O2 on Ir(111), with oxygen at 3/8 ML, away from the pair was studied in r2SCAN (VASP), where its O2 dissociation barrier height equals 0.00 eV, its adsorption energy of dissociatively adsorbed O2 equals -2.19 eV and its work function before O2 adsorption equals 6.06 eV. O2 on (0001)-oriented ruthenium with an oxygen adlayer of 1/2 monolayer was studied in the mean of r2SCAN and BEEF-vdW, where its O2 dissociation barrier height equals 0.00 eV, its adsorption energy of dissociatively adsorbed O2 equals -3.63 eV and its work function before O2 adsorption equals 6.03 eV. O2 on Zr(0001), with oxygen at 3/4 ML was studied in the mean of r2SCAN and BEEF-vdW, where its O2 dissociation barrier height equals 0.00 eV, its adsorption energy of dissociatively adsorbed O2 equals -9.94 eV and its work function before O2 adsorption equals 4.15 eV.